Computed values

Within r2SCAN on r2SCAN+rVV10 geometries, a surface Zn atom (bonded to 4 O; 1.3 Å below the adsorbate-free surface's top heavy atom; one of 2 alike) beside intact adsorbed H2O on hydroxyl-covered wurtzite-type ZnO(0001) bearing 5.6 bridge-bonded OH groups per square nanometer (coverage 0.92 per nm²) (remark: the slab has an unscreened polarization field; a bond of the surface opens) is found to have a ground-state partial charge on Zn from Bader analysis of 1.29 e, a Bader atomic charge q(Zn) in the core-hole final state, hole charge counted of 1.85 e and a range of initial-state Zn 2p3/2 core-level shifts among like atoms (max − min) of 0.08 eV.